Calculated properties

formula	case	functional	remark	¹⁷O quadrupolar coupling constant C_Q [MHz]
amorphous InGaZnO4 with a low mass density of 5.53 g cm⁻³	O atom (bonded to 1 In, 1 Ga and 1 Zn; 3.54 Å from the defect) at interstitial H (charge -1; as H on metal; nearest metals In at 1.7 Å, Zn at 2.7 Å, In at 2.7 Å, Zn at 3.9 Å and Ga at 3.9 Å)	LAK on r²SCAN geometries	such values missed their lab check; a learned potential made the glass; usually not the lowest form at this charge; includes a lasting rearrangement of the glass	4.43